Task: estimate the r2SCAN+rVV10 result for C15H8Cl5NO (space group P-1).
Answer: splitting of the top two valence bands 0.22 eV

Q: What does r²SCAN give for lithium barium technetium nitride (LiBa2TcN4) (space group No. 11)?
A: The splitting of the top two valence bands is 0.00 eV.

Q: What does r2SCAN+rVV10 give for ThCsS2F (space group No. 11)?
A: The splitting of the top two valence bands is 0.03 eV.

Q: What does r2SCAN+rVV10 give for CsNbSBr4 (space group C2)?
A: The splitting of the top two valence bands is 0.02 eV.

Task: estimate the r2SCAN+rVV10 result for La2Hf2O5Te2 (space group I4/mmm).
Answer: splitting of the top two valence bands 0.00 eV

Task: estimate the r²SCAN result for rubidium thorium neptunium nitride (Rb3Th2NpN6) (space group No. 12).
Answer: splitting of the top two valence bands 0.54 eV

Q: What does r²SCAN give for SnSr2Se3F2 (space group No. 62)?
A: The splitting of the top two valence bands is 0.00 eV.

Q: What does r2SCAN+rVV10 give for cesium mercury aluminum selenide (CsHg2AlSe4) (space group No. 23)?
A: The splitting of the top two valence bands is 0.06 eV.

Q: What does r2SCAN+rVV10 give for CdHgSeS (space group No. 160)?
A: The splitting of the top two valence bands is 0.00 eV.

Task: estimate the r2SCAN+rVV10 result for K4AsH (space group No. 15).
Answer: splitting of the top two valence bands 0.00 eV

Task: estimate the r²SCAN result for Pb2ZrTiO6 (space group Cm).
Answer: splitting of the top two valence bands 0.78 eV

Task: estimate the r2SCAN+rVV10 result for Cs3AcV2S8 (space group P-3m1).
Answer: splitting of the top two valence bands 0.00 eV

Q: What does r²SCAN give for Nd4Si2O7S3 (space group No. 141)?
A: The splitting of the top two valence bands is 0.00 eV.

Q: What does r²SCAN give for monoclinic cesium hydrogen sulfate?
A: The splitting of the top two valence bands is 0.00 eV.

Task: estimate the r²SCAN result for MgCaB2O5 (space group No. 14).
Answer: splitting of the top two valence bands 0.00 eV

Q: What does r2SCAN+rVV10 give for C22H20N2O8 (space group No. 2)?
A: The splitting of the top two valence bands is 0.21 eV.

Q: What does r²SCAN give for rubidium aluminum sulfate (RbAl(SO4)2) (space group No. 12)?
A: The splitting of the top two valence bands is 0.19 eV.

Q: What does r²SCAN give for V5CdK4O15Cl (space group No. 75)?
A: The splitting of the top two valence bands is 0.00 eV.

Q: What does r2SCAN+rVV10 give for C15H11ClO2 (space group No. 4)?
A: The splitting of the top two valence bands is 0.00 eV.

Q: What does r²SCAN give for sodium erbium yttrium sulfide (Na3ErY2S6) (space group No. 12)?
A: The splitting of the top two valence bands is 0.00 eV.

Task: estimate the r²SCAN result for mercury molybdenum oxide (Hg2Mo5O16) (space group No. 13).
Answer: splitting of the top two valence bands 0.00 eV

Q: What does r2SCAN+rVV10 give for potassium aluminum telluride (KAlTe2) (space group No. 140)?
A: The splitting of the top two valence bands is 0.00 eV.

Task: estimate the r2SCAN+rVV10 result for C32H34N4O6 (space group No. 2).
Answer: splitting of the top two valence bands 0.01 eV

Q: What does r2SCAN+rVV10 give for Sr3MgBr8 (space group C222)?
A: The splitting of the top two valence bands is 0.03 eV.